## In5P2As3 (R3m)
DFT (r2SCAN) results
mean electron mass: 0.03 m_e

## BiAsTe3 (Cm)
DFT (LDA) results
mean electron mass: 0.14 m_e

## Mg2ZnCdTi2O8 (Imm2)
DFT (r2SCAN) results
mean electron mass: 0.94 m_e

## Cs2RbKCl2F2 (P2/m)
PBEsol+D3(BJ) results
mean electron mass: 0.44 m_e

## Ac4SeS3Cl4 (P-43m)
DFT (r2SCAN) results
mean electron mass: 0.67 m_e

## Sr2SnPbBr8 (C2/m)
rVV10 results
mean electron mass: 0.67 m_e

## AgCu2AsS4 (I-42m)
hybrid DFT (HSE06) results
mean electron mass: 0.20 m_e

## GaAlS3 (R32)
DFT (r2SCAN) results
mean electron mass: 0.49 m_e

## Rb3YCl6 (R-3)
HSE03 results
mean electron mass: 0.48 m_e

## RbLiMgS2 (I-4m2)
DFT (r2SCAN) results
mean electron mass: 0.31 m_e

## K2SrSiO4 (I-42m)
MGGAC results
mean electron mass: 0.51 m_e

## LiHg2TlSe2S2 (C2)
DFT (PBEsol) results
remark: doubtful: the gap is so narrow that the bands may be inverted
mean electron mass: 0.04 m_e